First-principles data

Zn₂BeO₃ [Imm2] by DFT-r2SCAN → formation energy per atom -2.02 eV per atom
CuGeAsS [Pca21] by DFT-r2SCAN → cell volume per atom 20.1 Å^3/atom
Tl₃NbSe₄ [I4̄3m] by r2SCAN+rVV10 → formation energy per atom -0.68 eV per atom
GaGeO3 [P-31m], Sb on Ge's site by the study of a defect (r2SCAN, against HSE06's band edges, with one trapped carrier's self-interaction removed) → formation energy of the defect with the Fermi level at mid-gap, under growth conditions that favour it 1.49 eV